Relaxed structures from a DFT study of C on Si's site near the interface of SiO2 on the polar faces of 4H-SiC

They can include metastable forms and reference structures, such as a clean host or a free molecule. Learned potentials proposed many of the starting structures, and made any amorphous part.

A periodic cell (C92H8O63Si119, charge -1, net moment 1 μB), relaxed in HSE06:
282
Lattice="11.0972 0 0 -0.4268 11.089 0 -0.8096 0.6209 25.9901" pbc="T T T"
C 4.063 4.639 0.457
C 3.178 7.627 0.618
C 7.978 1.054 0.743
C 4.95 1.634 0.65
C 0.987 5.296 0.726
C 6.171 6.863 0.695
C 8.287 9.037 0.697
C 10.864 0.118 0.76
C 1.903 2.382 0.757
C 10.028 3.054 0.785
C 7.042 3.893 0.776
C 9.202 6.068 0.788
C 0.196 8.292 0.805
C 5.32 9.819 0.778
C 2.332 10.564 0.76
Si 3.643 2.903 1.222
Si 2.771 5.852 1.167
Si 5.736 5.128 1.282
Si 7.868 7.323 1.341
Si 4.888 8.085 1.33
Si 1.907 8.821 1.342
Si 7.048 10.329 1.281
Si 1.469 0.668 1.386
Si 6.605 2.181 1.361
Si 0.62 3.572 1.394
Si 8.749 4.321 1.381
Si -0.213 6.585 1.435
Si 9.993 9.505 1.378
Si 4.048 11.047 1.365
Si 9.654 1.369 1.506
C 2.762 5.839 3.119
C 6.6 2.15 3.24
C 3.626 2.899 3.157
C 5.731 5.11 3.186
C 7.885 7.315 3.226
C 4.884 8.073 3.212
C 1.915 8.801 3.23
C 7.043 10.307 3.194
C 4.045 11.036 3.241
C 1.478 0.663 3.263
C 9.609 1.389 3.338
C 0.626 3.607 3.266
C 8.744 4.355 3.256
C -0.215 6.571 3.286
C 10.008 9.524 3.26
Si 5.314 3.385 3.834
Si 2.345 4.123 3.819
Si 7.441 5.589 3.845
Si 4.454 6.34 3.811
Si 1.505 7.064 3.846
Si 6.597 8.568 3.827
Si 6.181 0.424 3.86
Si 3.191 1.177 3.854
Si 0.218 1.892 3.913
Si 8.303 2.628 3.89
Si 10.454 4.841 3.887
Si 9.589 7.801 3.881
Si 3.614 9.306 3.863
Si 0.629 10.022 3.878
Si 8.73 10.752 3.897
C 5.311 3.37 5.74
C 2.346 4.114 5.733
C 7.441 5.586 5.74
C 4.453 6.332 5.723
C 1.495 7.063 5.744
C 6.591 8.553 5.731
C 6.17 0.406 5.754
C 3.186 1.161 5.76
C 0.203 1.886 5.794
C 8.298 2.624 5.771
C 10.443 4.839 5.769
C 9.585 7.797 5.767
C 3.608 9.293 5.759
C 0.623 10.018 5.775
C 8.725 10.744 5.78
Si 1.484 0.659 6.4
Si 9.579 1.387 6.381
Si 6.585 2.13 6.374
Si 3.613 2.882 6.383
Si 0.643 3.62 6.377
Si 8.727 4.353 6.369
Si 5.729 5.101 6.354
Si 2.762 5.834 6.378
Si -0.214 6.569 6.366
Si 7.864 7.318 6.356
Si 4.885 8.057 6.365
Si 1.909 8.788 6.386
Si 10.011 9.522 6.395
Si 7.015 10.268 6.391
Si 4.037 11.016 6.388
C 5.724 5.109 8.243
C -0.212 6.579 8.247
C 7.86 7.33 8.237
C 1.478 0.667 8.295
C 9.575 1.389 8.258
C 6.578 2.123 8.261
C 3.612 2.883 8.29
C 0.645 3.625 8.259
C 8.73 4.355 8.253
C 2.759 5.837 8.282
C 4.884 8.061 8.266
C 1.907 8.792 8.283
C 10.01 9.532 8.284
C 7.012 10.276 8.287
C 4.033 11.018 8.29
Si 10.04 3.104 8.848
Si 6.989 3.856 8.832
Si 9.162 6.114 8.823
Si 7.872 0.915 8.911
Si 4.88 1.649 8.941
Si 1.908 2.399 8.925
Si 4.032 4.606 8.919
Si 1.052 5.343 8.909
Si 6.161 6.829 8.886
Si 3.188 7.56 8.918
Si 0.196 8.299 8.9
Si 8.293 9.044 8.902
Si 5.306 9.781 8.92
Si 2.33 10.519 8.915
Si -0.666 11.264 8.906
C 10.051 3.096 10.713
C 6.979 3.85 10.686
C 9.158 6.124 10.675
C 7.873 0.924 10.826
C 1.905 2.411 10.837
C 4.033 4.609 10.832
C 1.048 5.343 10.826
C 6.161 6.831 10.787
C 3.187 7.564 10.83
C 0.189 8.296 10.793
C 8.288 9.049 10.8
C 5.303 9.783 10.829
C 2.321 10.523 10.808
C -0.673 11.275 10.8
C 4.874 1.649 10.875
Si 8.728 4.356 11.09
Si 1.466 0.676 11.409
Si 6.599 2.166 11.448
Si 5.766 5.093 11.39
Si -0.263 6.562 11.399
Si 7.877 7.302 11.387
Si 1.89 8.797 11.421
Si 10.007 9.543 11.393
Si 7.01 10.284 11.443
Si 9.584 1.427 11.45
Si 3.596 2.902 11.509
Si 0.601 3.622 11.465
Si 2.759 5.839 11.467
Si 4.896 8.058 11.467
Si 4.014 10.995 11.482
C 8.732 4.339 12.815
C 1.466 0.675 13.27
C 5.81 5.081 13.273
C -0.294 6.531 13.304
C 7.891 7.27 13.286
C 1.865 8.79 13.3
C 10.004 9.559 13.264
C 7.002 10.287 13.341
C 9.574 1.454 13.429
C 6.613 2.18 13.379
C 0.558 3.627 13.43
C 2.773 5.85 13.386
C 4.909 8.05 13.414
C 4.004 10.971 13.408
C 3.573 2.92 13.484
Si 10.184 4.792 13.848
Si 7.63 5.436 13.791
Si 9.585 7.815 13.845
Si 8.347 2.881 13.87
Si 4.548 6.294 13.933
Si 1.409 7.067 13.908
Si 0.605 10.043 13.884
Si 8.717 10.779 13.925
Si 6.145 0.442 13.974
Si 3.15 1.141 13.968
Si 0.214 1.871 13.995
Si 5.344 3.415 13.962
Si 6.652 8.528 13.961
Si 3.541 9.203 14.041
Si 2.235 4.191 14.089
C 8.709 4.406 15.131
H 1.251 7.131 15.358
O 9.526 7.95 15.478
O 0.653 10.207 15.531
O 5.968 0.527 15.589
O 2.937 1.013 15.599
O 5.527 3.631 15.594
O 4.789 6.154 15.567
O 6.979 8.57 15.595
O 8.725 10.521 15.557
O 0.413 1.65 15.659
O 1.984 4.456 15.728
O 3.302 8.893 15.659
Si 8.476 9.014 16.12
Si 1.512 0.535 16.221
H 8.691 4.444 16.216
Si 5.195 4.908 16.527
H 10.364 1.763 17.076
O 2.436 6.701 17.144
Si 3.046 8.213 17.125
Si 6.097 0.839 17.156
Si 2.414 5.082 17.18
O 7.358 1.826 17.337
O 3.905 4.535 17.425
O 6.267 5.276 17.675
O 8.732 8.968 17.691
O 4.788 1.592 17.781
O 4.498 8.199 17.822
O 5.95 10.478 17.836
O 1.211 11.477 17.823
O 9.947 1.52 17.912
O 2.039 9.07 18.059
Si 8.554 2.155 18.364
O 8.692 3.774 18.479
O 1.571 4.565 18.485
Si 5.524 9.132 18.632
O 8.884 6.488 18.661
Si 8.35 8 18.921
Si 1.442 10.295 18.934
O 6.744 8.152 19.038
Si 4.386 2.37 19.163
O 2.811 2.799 19.254
Si 5.868 5.091 19.277
Si 8.693 5.074 19.443
O 5.367 3.58 19.507
C 1.907 3.775 19.603
O 0.022 9.989 19.625
H 4.885 6.067 19.733
O 8.145 1.445 19.761
O 0.755 3.135 20.006
O 4.825 9.658 19.971
O 7.238 5.215 20.139
O 2.447 10.625 20.181
O 4.727 1.283 20.298
O 9.032 8.543 20.264
O 9.852 4.842 20.538
O 2.442 4.596 20.624
Si 3.994 10.84 20.669
Si 10.081 9.638 20.81
Si -0.37 3.607 21.116
Si 8.728 1.162 21.237
O 9.224 10.92 21.297
O 9.75 2.402 21.529
O 1.113 6.666 21.661
Si 1.742 5.206 22
O -0.212 8.956 22.037
O 7.416 1.023 22.205
O 4.563 10.763 22.184
O 0.52 4.18 22.349
Si 0.263 7.572 22.71
Si 5.681 11.576 23.049
O 10.048 6.726 23.179
O 2.666 5.442 23.306
O 5.276 1.586 23.854
O 1.228 7.852 23.98
O 8.868 4.451 24.105
O 4.162 3.692 24.23
O 6.212 10.652 24.244
O 9.742 2.021 24.287
O 5.103 6.006 24.286
O 3.964 8.202 24.272
O 6.702 8.248 24.291
O 2.362 10.102 24.319
O 8.745 10.366 24.342
O 0.019 11.278 24.334
O 2.671 1.568 24.362
Si 3.708 5.174 24.544
Si 9.634 5.86 24.477
Si 4.113 2.201 24.766
Si 5.34 7.52 24.826
Si 2.461 8.555 24.761
Si 7.341 9.677 24.835
Si 1.518 11.325 24.912
Si 9.647 11.634 24.892
Si 8.811 3.117 25.058
O -0.059 5.66 25.3
O 8.601 6.765 25.344
O 7.463 2.143 25.353
H 1.005 3.013 25.654
H 6.263 4.49 25.672
H -0.638 8.868 25.7
H 4.483 10.455 25.675

A periodic cell (C183H16O126Si239), relaxed in HSE06:
564
Lattice="10.6704 11.089 0 -11.524 11.089 0 -0.8096 0.6209 25.9901" pbc="T T T"
C 4.058 4.636 0.469
C 3.633 15.721 0.513
C -7.927 7.623 0.634
C 3.17 7.621 0.626
C 0.978 5.295 0.728
C -4.941 6.86 0.712
C 6.162 6.862 0.704
C -2.822 9.03 0.707
C 8.278 9.034 0.708
C -3.557 12.133 0.745
C 7.541 12.136 0.743
C -6.584 12.72 0.664
C 4.513 12.721 0.654
C 0.545 16.388 0.734
C 1.891 2.379 0.769
C -1.075 3.048 0.794
C -1.902 6.065 0.794
C 0.187 8.288 0.809
C -5.788 9.816 0.792
C 5.31 9.816 0.782
C -8.774 10.561 0.771
C 2.323 10.557 0.765
C -0.67 11.201 0.777
C 10.43 11.206 0.769
C 1.464 13.467 0.77
C -1.507 14.14 0.803
C -4.488 14.976 0.785
C 6.608 14.978 0.786
C -2.337 17.156 0.815
C -0.24 19.378 0.815
Si 2.757 5.848 1.169
Si -7.893 13.989 1.228
Si 3.204 13.984 1.241
Si 2.327 16.94 1.18
Si -3.239 7.317 1.346
Si -6.22 8.085 1.34
Si 4.879 8.084 1.332
Si 1.899 8.816 1.348
Si -4.06 10.324 1.282
Si 7.038 10.327 1.279
Si -5.789 16.216 1.282
Si 5.31 16.216 1.302
Si 0.612 3.577 1.395
Si -2.354 4.319 1.388
Si -0.221 6.581 1.437
Si -1.113 9.498 1.383
Si -7.059 11.042 1.374
Si 4.039 11.042 1.366
Si 1.036 11.748 1.389
Si -10.06 11.751 1.39
Si -4.923 13.263 1.364
Si 6.173 13.264 1.361
Si 0.183 14.667 1.397
Si -2.785 15.408 1.4
Si -0.65 17.673 1.446
Si -3.666 18.412 1.354
Si 1.472 19.907 1.352
Si -1.538 20.591 1.382
Si -1.888 12.453 1.511
Si 9.211 12.454 1.507
C 2.754 5.84 3.124
C 2.325 16.931 3.131
C -3.218 7.316 3.231
C -6.219 8.071 3.223
C 4.879 8.071 3.216
C 1.908 8.803 3.235
C -4.061 10.311 3.199
C 7.035 10.312 3.196
C 4.037 11.034 3.245
C -4.927 13.239 3.246
C 6.169 13.24 3.244
C -7.901 13.989 3.161
C 3.196 13.985 3.168
C -5.798 16.199 3.189
C 5.302 16.199 3.201
C -3.647 18.409 3.236
C 1.481 19.894 3.239
C 0.622 3.607 3.271
C -2.358 4.357 3.262
C -0.218 6.569 3.291
C -1.096 9.519 3.264
C -7.06 11.035 3.251
C -10.053 11.757 3.268
C 1.044 11.754 3.267
C -1.92 12.475 3.343
C 9.178 12.477 3.34
C 0.194 14.696 3.272
C -2.787 15.445 3.27
C -0.647 17.66 3.297
C -1.523 20.611 3.264
Si 2.344 4.125 3.824
Si 4.449 6.34 3.822
Si -4.503 8.569 3.837
Si 6.592 8.572 3.837
Si -6.214 14.477 3.844
Si 4.884 14.475 3.848
Si 1.916 15.214 3.826
Si 4.022 17.429 3.827
Si 0.212 1.895 3.928
Si -0.65 4.843 3.895
Si -3.658 5.593 3.855
Si 1.5 7.069 3.851
Si -1.514 7.801 3.889
Si -7.489 9.307 3.871
Si 3.608 9.306 3.867
Si 0.62 10.023 3.884
Si -2.37 10.748 3.905
Si 8.727 10.75 3.903
Si -5.351 11.517 3.868
Si 5.745 11.517 3.865
Si -8.337 12.27 3.859
Si 2.76 12.266 3.86
Si -0.214 12.982 3.927
Si -3.224 13.721 3.897
Si 7.873 13.723 3.893
Si -1.078 15.932 3.897
Si -4.088 16.683 3.853
Si 1.072 18.161 3.856
Si -1.942 18.894 3.891
Si 0.193 21.115 3.885
C 2.344 4.125 5.736
C -3.655 5.595 5.746
C 4.452 6.343 5.727
C 1.494 7.072 5.747
C -4.507 8.564 5.736
C 6.588 8.566 5.736
C -6.212 14.47 5.745
C 4.885 14.469 5.746
C 1.917 15.214 5.736
C -4.085 16.684 5.745
C 4.026 17.432 5.73
C 1.067 18.162 5.75
C 0.201 1.897 5.8
C -0.655 4.849 5.773
C -1.512 7.806 5.771
C -7.49 9.304 5.764
C 3.607 9.303 5.761
C 0.621 10.028 5.777
C -2.373 10.753 5.783
C 8.723 10.755 5.782
C -5.354 11.505 5.758
C 5.742 11.505 5.756
C -8.34 12.263 5.762
C 2.757 12.261 5.762
C -0.226 12.985 5.799
C -3.228 13.72 5.775
C 7.87 13.722 5.772
C -1.082 15.938 5.774
C -1.941 18.897 5.772
C 0.194 21.119 5.778
Si 0.641 3.629 6.384
Si -2.37 4.361 6.375
Si 2.763 5.843 6.385
Si -0.215 6.577 6.373
Si -3.233 7.327 6.363
Si -6.212 8.067 6.372
Si 4.883 8.066 6.372
Si 1.908 8.796 6.391
Si -1.087 9.529 6.401
Si -4.083 10.276 6.398
Si 7.014 10.277 6.397
Si -7.061 11.027 6.393
Si 4.036 11.025 6.392
Si -10.042 11.758 6.407
Si 1.055 11.756 6.406
Si -1.946 12.483 6.388
Si 9.151 12.485 6.388
Si -4.94 13.226 6.38
Si 6.158 13.226 6.379
Si -7.911 13.982 6.39
Si 3.186 13.981 6.388
Si 0.214 14.717 6.382
Si -2.798 15.45 6.374
Si -5.797 16.2 6.361
Si 5.302 16.2 6.361
Si 2.336 16.933 6.384
Si -0.643 17.667 6.372
Si -3.662 18.416 6.362
Si 1.481 19.887 6.392
Si -1.514 20.621 6.401
C -0.213 6.582 8.249
C -3.237 7.334 8.239
C -5.801 16.202 8.245
C 5.298 16.202 8.243
C -0.64 17.672 8.246
C -3.665 18.423 8.236
C 0.644 3.63 8.262
C -2.367 4.359 8.253
C 2.757 5.842 8.284
C -6.212 8.066 8.266
C 4.883 8.064 8.267
C -9.191 8.799 8.281
C 1.906 8.796 8.282
C -1.088 9.535 8.285
C -4.085 10.281 8.289
C 7.012 10.28 8.288
C -7.065 11.023 8.29
C 4.033 11.021 8.288
C -10.046 11.761 8.296
C 1.051 11.759 8.294
C -1.949 12.48 8.259
C 9.148 12.482 8.259
C -4.946 13.217 8.262
C 6.152 13.216 8.26
C -7.913 13.976 8.289
C 3.186 13.974 8.286
C 0.217 14.718 8.259
C -2.795 15.448 8.25
C 2.332 16.932 8.28
C -1.514 20.626 8.283
Si -1.936 6.117 8.828
Si -1.485 14.196 8.849
Si -4.535 14.949 8.836
Si 6.563 14.947 8.836
Si -2.363 17.206 8.823
Si -1.057 3.107 8.853
Si 1.052 5.347 8.918
Si -4.935 6.833 8.889
Si -7.91 7.567 8.917
Si 3.186 7.564 8.923
Si 0.196 8.301 8.905
Si -2.804 9.048 8.907
Si -5.791 9.786 8.924
Si 5.306 9.783 8.924
Si -8.767 10.524 8.919
Si 2.33 10.522 8.918
Si -11.763 11.268 8.91
Si -0.666 11.267 8.909
Si -3.652 12.008 8.917
Si 7.446 12.008 8.917
Si -6.644 12.743 8.945
Si 4.454 12.74 8.941
Si -9.615 13.492 8.931
Si 1.482 13.49 8.925
Si -7.493 15.698 8.924
Si 3.606 15.697 8.918
Si 0.625 16.436 8.911
Si -5.362 17.921 8.89
Si -0.23 19.391 8.902
Si -3.229 20.136 8.903
C -1.045 3.095 10.714
C -1.938 6.123 10.675
C -1.474 14.184 10.707
C -4.545 14.939 10.685
C 6.553 14.937 10.685
C -2.364 17.211 10.67
C 1.048 5.343 10.829
C -4.935 6.831 10.785
C -7.907 7.569 10.821
C 3.188 7.564 10.831
C 0.189 8.295 10.794
C -2.809 9.049 10.802
C -5.793 9.786 10.828
C 5.305 9.782 10.827
C -8.773 10.526 10.806
C 2.323 10.521 10.806
C -11.769 11.275 10.8
C -0.672 11.275 10.799
C -3.65 12.014 10.826
C 7.448 12.012 10.826
C -9.62 13.501 10.837
C 1.479 13.498 10.83
C -7.491 15.699 10.832
C 3.609 15.697 10.823
C 0.623 16.432 10.818
C -5.362 17.92 10.786
C -0.235 19.385 10.79
C -3.232 20.134 10.795
C -6.649 12.742 10.874
C 4.449 12.737 10.87
Si -2.368 4.355 11.093
Si -2.795 15.445 11.09
Si -5.33 5.093 11.387
Si -0.263 6.563 11.404
Si -3.22 7.302 11.39
Si -9.204 8.8 11.419
Si 1.891 8.797 11.424
Si -1.089 9.544 11.397
Si -4.086 10.286 11.447
Si 7.016 10.279 11.439
Si -10.057 11.766 11.412
Si 1.041 11.764 11.408
Si -5.757 16.184 11.393
Si -0.687 17.651 11.395
Si -3.645 18.388 11.386
Si -1.514 20.632 11.394
Si -1.514 1.426 11.456
Si 0.601 3.624 11.47
Si 2.758 5.84 11.472
Si -6.2 8.062 11.464
Si 4.897 8.058 11.47
Si -7.08 11 11.484
Si 4.016 10.995 11.483
Si -1.94 12.517 11.453
Si -4.923 13.256 11.451
Si 6.174 13.253 11.451
Si -7.929 13.993 11.513
Si 3.171 13.99 11.501
Si 0.174 14.711 11.456
Si 2.335 16.933 11.453
C -2.363 4.339 12.816
C -2.789 15.429 12.812
C -5.285 5.082 13.266
C -0.294 6.534 13.306
C -3.205 7.273 13.285
C -9.225 8.796 13.292
C 1.868 8.792 13.299
C -1.09 9.561 13.265
C -4.093 10.292 13.341
C 7.015 10.278 13.326
C -10.056 11.769 13.268
C 1.044 11.766 13.264
C -5.712 16.173 13.272
C -0.716 17.62 13.293
C -3.627 18.358 13.28
C -1.513 20.647 13.261
C -1.522 1.452 13.431
C 0.559 3.629 13.431
C 2.775 5.853 13.386
C -6.184 8.057 13.405
C 4.913 8.051 13.412
C -7.087 10.981 13.406
C 4.011 10.973 13.406
C -1.945 12.545 13.426
C -4.907 13.273 13.378
C 6.187 13.266 13.382
C 0.134 14.715 13.408
C 2.354 16.948 13.356
C -7.949 14.013 13.482
C 3.151 14.01 13.463
Si -3.467 5.438 13.79
Si -1.334 15.882 13.841
Si -3.889 16.526 13.789
Si -1.932 18.902 13.841
Si -2.749 2.882 13.873
Si -0.913 4.794 13.851
Si -6.546 6.3 13.92
Si 4.55 6.295 13.937
Si 1.411 7.071 13.911
Si -1.511 7.819 13.85
Si -10.486 10.046 13.882
Si 0.609 10.047 13.885
Si -2.377 10.782 13.927
Si 8.723 10.773 13.928
Si -3.173 13.973 13.869
Si 0.99 18.16 13.892
Si 0.215 1.873 14
Si -4.443 8.532 13.962
Si 6.66 8.524 13.959
Si -7.549 9.216 14.034
Si 3.545 9.204 14.044
Si -5.375 11.538 13.983
Si 5.734 11.515 13.96
Si -8.372 12.235 13.969
Si 2.728 12.234 13.962
Si -0.206 12.963 13.992
Si -6.178 14.506 13.964
Si 4.917 14.505 13.961
Si 1.815 15.286 14.04
Si 2.235 4.195 14.094
C -2.39 4.409 15.131
C -2.807 15.497 15.129
H 0.83 18.23 15.34
H 1.253 7.137 15.361
O -6.305 6.167 15.548
O -1.573 7.956 15.48
O -10.439 10.21 15.527
O 0.661 10.214 15.528
O -1.986 19.029 15.47
O 4.791 6.152 15.565
O -4.118 8.576 15.593
O 6.991 8.557 15.589
O -2.371 10.527 15.556
O 8.731 10.508 15.558
O 5.62 11.518 15.575
O -5.542 11.632 15.596
O -8.585 12.109 15.598
O 2.518 12.112 15.591
O -5.997 14.719 15.592
O 5.086 14.726 15.59
O 0.414 1.653 15.658
O 1.979 4.461 15.728
O -7.776 8.939 15.652
O 3.302 8.892 15.657
O -0.004 12.746 15.652
O 1.561 15.576 15.655
Si -2.623 9.02 16.124
Si -3.037 20.086 16.123
H -2.411 4.448 16.215
Si -10.011 11.627 16.221
Si 1.095 11.63 16.221
H -2.823 15.536 16.214
Si -6.33 15.994 16.528
Si 4.755 16.01 16.519
H -1.185 12.841 17.048
H -0.666 1.798 17.138
O 2.43 6.702 17.145
Si 3.052 8.209 17.126
Si -8.034 8.252 17.114
Si 5.781 11.831 17.134
Si 1.97 16.227 17.09
O 2.017 17.84 17.085
Si 2.411 5.082 17.184
Si -5.417 11.936 17.17
O 7.024 12.844 17.296
O -4.168 12.933 17.367
O -7.622 15.622 17.422
O 3.448 15.661 17.4
O -4.837 5.293 17.657
O -2.369 8.979 17.692
O 4.458 12.564 17.727
O -5.254 16.356 17.671
O -2.774 20.023 17.69
O -6.588 8.218 17.82
O 4.511 8.177 17.803
O -5.128 10.485 17.842
O -9.896 11.488 17.82
O 1.224 11.483 17.82
O -6.737 12.669 17.799
O 6.044 10.4 17.857
O -1.577 12.601 17.896
O -1.083 1.564 17.976
O -9.049 9.092 18.052
O 2.06 9.077 18.066
O 1.078 15.683 18.324
Si -2.957 13.238 18.388
Si 8.16 13.256 18.363
O -2.418 3.792 18.45
O 1.572 4.564 18.491
O -2.809 14.851 18.539
Si -5.565 9.146 18.643
Si 5.564 9.059 18.633
O -2.207 6.509 18.676
O -2.587 17.547 18.694
Si -2.741 8.022 18.933
Si -9.668 10.303 18.93
Si 1.484 10.312 18.941
Si -3.147 19.052 18.922
O -4.757 19.144 19.015
O -4.347 8.169 19.065
Si 4.121 13.314 19.126
Si -7.137 13.455 19.178
Si -5.214 5.041 19.254
O 2.56 13.697 19.269
O -8.711 13.888 19.26
Si -5.669 16.182 19.271
Si -2.402 5.082 19.433
O 5.048 14.582 19.407
O -6.154 14.665 19.51
Si -2.84 16.155 19.495
C 1.91 3.773 19.608
Si 1.455 14.802 19.645
O -0.417 21.074 19.616
H -6.249 5.946 19.743
O 0.079 10.026 19.672
H -6.672 17.147 19.71
O -3.351 12.51 19.78
O 7.715 12.575 19.764
O 0.76 3.133 20.017
O 4.876 9.549 19.995
O -6.279 9.675 19.974
O -3.859 5.214 20.129
O -4.312 16.325 20.144
O -8.673 10.633 20.181
O 2.533 10.652 20.153
O 0.096 14.1 20.176
O -2.041 8.587 20.259
O 4.543 12.257 20.26
O -6.808 12.373 20.326
O -2.502 19.635 20.267
O -1.245 4.838 20.526
O 2.444 4.599 20.631
Si -7.131 10.839 20.674
Si 4.083 10.772 20.663
O -1.749 15.94 20.66
Si -0.992 9.67 20.826
Si -1.462 20.743 20.799
O 2.007 15.742 20.874
Si -0.37 3.609 21.117
Si 8.293 12.272 21.235
O 9.205 10.936 21.28
O -1.84 10.954 21.333
Si -2.843 12.23 21.28
Si -0.944 14.681 21.287
O -1.348 2.411 21.548
O 1.117 6.673 21.671
O -1.979 13.533 21.723
O 0.626 17.778 21.761
Si 1.741 5.207 22
O -0.212 8.963 22.06
O -0.673 20.092 22.055
O -6.613 10.731 22.207
O 4.586 10.719 22.204
O -4.177 12.014 22.197
O 6.991 12.121 22.219
Si 1.227 16.328 22.174
O 0.514 4.19 22.353
O -0.011 15.294 22.483
Si 0.257 7.572 22.713
Si -0.229 18.721 22.759
Si -5.477 11.524 23.058
Si 5.683 11.579 23.052
O -1.055 6.722 23.183
O -1.546 17.878 23.225
O 2.666 5.434 23.313
O 2.103 16.586 23.511
O 4.83 12.684 23.838
O -6.271 12.646 23.873
O 1.213 7.836 24
O 0.725 19.018 24.039
O -2.248 4.452 24.119
O -2.688 15.55 24.129
O 3.674 14.786 24.237
O -1.354 2.021 24.3
O -6.027 5.99 24.325
O -7.158 8.187 24.284
O -4.409 8.226 24.312
O 3.953 8.192 24.282
O 2.349 10.09 24.33
O -4.937 10.616 24.267
O 6.213 10.683 24.276
O -11.082 11.268 24.345
O 0 11.258 24.349
O -1.763 13.124 24.335
O -7.347 14.78 24.253
O -6.419 17.093 24.302
O -4.838 19.352 24.296
O -8.708 10.121 24.352
O -2.386 10.381 24.357
O 2.228 12.645 24.372
O -8.876 12.678 24.386
O -2.781 21.45 24.358
Si -1.47 5.859 24.476
Si -7.815 16.261 24.543
Si -1.929 16.965 24.493
Si 3.246 16.262 24.616
Si -5.78 7.51 24.837
Si 5.334 7.521 24.829
Si 2.449 8.543 24.764
Si -8.654 8.566 24.774
Si -3.78 9.667 24.842
Si 7.332 9.684 24.842
Si -7.421 13.287 24.774
Si 3.668 13.289 24.757
Si -9.585 11.331 24.919
Si 1.502 11.312 24.913
Si -1.465 11.632 24.906
Si 9.643 11.631 24.895
Si -2.292 3.114 25.061
Si -2.722 14.211 25.071
O -0.07 5.644 25.308
O -0.522 16.757 25.313
O -2.495 6.767 25.353
O -4.065 13.224 25.361
O 7.028 13.231 25.36
O -2.968 17.851 25.373
H 0.994 3.008 25.665
H -0.646 8.865 25.705
H -6.627 10.449 25.689
H 4.474 10.45 25.679
H 0.571 14.097 25.666
H -5.264 15.576 25.681
H 5.823 15.585 25.682
H -1.069 19.953 25.711
